According to PBEsol + Landauer transport, W at the Σ9 (221)[1-10] symmetric tilt grain boundary in fcc Ir (substituting for Ir, 2.25 solute atoms per nm²) (remark: the same calculation in r2SCAN missed its lab check on pure metals' clean boundaries; may not be converged) has an increase in resistance-area product over the clean boundary of 0.119 fΩ m², an areal resistance of 0.729 fΩ m², an average reflection probability R of 59.0 % and a Landauer conductance per unit area of 0.8100 ×10¹⁵ S/m².
According to LDA + Landauer transport, Mn at the (20-21)[1-210] symmetric tilt grain boundary in hcp Ru (substitutional at Ru site, 1.39 solute atoms/nm²) (remark: the same calculation in r2SCAN missed its lab check on pure metals' clean boundaries; what a magnetic solute adds depends strongly on the functional; may not be converged) has an increase in resistance-area product over the clean boundary of 0.054 fΩ m², an areal resistance of 0.521 fΩ m², an average reflection probability R of 43.9 % and a Landauer conductance per unit area of 0.8425 ×10¹⁵ S/m².
According to PBEsol + Landauer transport, Si at the Σ7(321)[-111] symmetric tilt GB in bcc W (substitutional at W site, 5.32 solute atoms/nm²) (remark: the same calculation in r2SCAN missed its lab check on pure metals' clean boundaries; the solute changed the boundary's structure; may not be converged) has an increase in resistance-area product over the clean boundary of 0.42 fΩ m², an areal resistance of 1.53 fΩ m², an average reflection probability R of 58.3 % and a Landauer conductance per unit area of 0.3814 ×10¹⁵ S/m².
At the LAK + Landauer transport level, Ta at the Σ11 (332)[1-10] symmetric tilt grain boundary in fcc Cu (substituting for Cu, 0.83 solute atoms per nm²) (remark: the same calculation in r2SCAN missed its lab check on pure metals' clean boundaries; may not be converged) shows an increase in resistance-area product over the clean boundary of 0.149 fΩ m², an areal resistance of 0.336 fΩ m², an average reflection probability R of 27.3 % and a Landauer conductance per unit area of 0.8138 ×10¹⁵ S/m².
At the LAK + Landauer transport level, Ag at the Σ7(321)[-111] symmetric tilt GB in bcc Mo (substitutional at Mo site, 5.38 solute atoms/nm²) (remark: the same calculation in r2SCAN missed its lab check on pure metals' clean boundaries; the solute changed the boundary's structure; may not be converged) shows an increase in resistance-area product over the clean boundary of 0.273 fΩ m², an areal resistance of 1.08 fΩ m², an average reflection probability R of 55.2 % and a Landauer conductance per unit area of 0.5134 ×10¹⁵ S/m².
At the r2SCAN + Landauer transport level, Mo at the Σ9 (114)[1-10] symmetric tilt grain boundary in fcc Rh (substituting for Rh, 3.26 solute atoms per nm²) (remark: this method missed its lab check on pure metals' clean boundaries; may not be converged) shows an increase in resistance-area product over the clean boundary of 0.074 fΩ m², an areal resistance of 0.484 fΩ m², an average reflection probability R of 53.4 % and a Landauer conductance per unit area of 1.103 ×10¹⁵ S/m².
According to PBEsol + Landauer transport, Mo_Al at the Σ3 (112)[1-10] STGB in L1₂ Al3Sc (solute coverage 0.61 atoms/nm²) (remark: the same calculation in r2SCAN missed its lab check on pure metals' clean boundaries; may not be converged) has an increase in resistance-area product over the clean boundary of -0.020 fΩ m², an areal resistance of 1.71 fΩ m², an average reflection probability R of 49.1 % and a Landauer conductance per unit area of 0.2868 ×10¹⁵ S/m².
According to PBEsol + Landauer transport, Zn substituting for Cu at the Σ5 (310)[001] symmetric tilt grain boundary in θ-CuAl2 (solute coverage 2.2 atoms/nm²) (remark: the same calculation in r2SCAN missed its lab check on pure metals' clean boundaries; may include another fault beside the boundary; the solute hardly binds there; the solute's site lies off the boundary plane; may not be converged) has an increase in resistance-area product over the clean boundary of 0.039 fΩ m², an areal resistance of 0.486 fΩ m², an average reflection probability R of 31.7 % and a Landauer conductance per unit area of 0.6528 ×10¹⁵ S/m².
According to LAK + Landauer transport, the Σ7(321)[-111] symmetric tilt GB of CsCl-type NiAl with P replacing Ni (solute coverage 1.09 atoms/nm²) (remark: the same calculation in r2SCAN missed its lab check on pure metals' clean boundaries; may not be converged) has an increase in resistance-area product over the clean boundary of 0.235 fΩ m², an areal resistance of 1.03 fΩ m², an average reflection probability R of 51.7 % and a Landauer conductance per unit area of 0.5040 ×10¹⁵ S/m².
At the LDA + Landauer transport level, Mn substituting for Si at the (111) twin boundary in MnP-type NiSi (0.88 solute atoms per nm²) (remark: the same calculation in r2SCAN missed its lab check on pure metals' clean boundaries; the solute hardly binds there; the solute's site lies off the boundary plane; what a magnetic solute adds depends strongly on the functional; may not be converged) shows an increase in resistance-area product over the clean boundary of 0.060 fΩ m², an areal resistance of 1.50 fΩ m², an average reflection probability R of 48.4 % and a Landauer conductance per unit area of 0.3220 ×10¹⁵ S/m².
At the PBEsol + Landauer transport level, O segregated to the Σ11 (113)[1-10] symmetric tilt GB in face-centred cubic Al (interstitial, 7.56 solute atoms/nm²) (remark: the same calculation in r2SCAN missed its lab check on pure metals' clean boundaries; may not be converged) shows an increase in resistance-area product over the clean boundary of 0.415 fΩ m², an areal resistance of 0.705 fΩ m², an average reflection probability R of 51.6 % and a Landauer conductance per unit area of 0.7324 ×10¹⁵ S/m².